| crystal | space group | method | remark | energy relative to the Cmc21 structure [meV/atom] |
|---|---|---|---|---|
| SiTe | P63/mmc | rSCAN | doubtful: it includes the strain energy of another functional's geometry | 416.1 |
| Cu2GeS3 (copper germanium sulfide) | No. 44 | PET-MAD-S 1.6 (machine-learned potential) | - | -1.880 |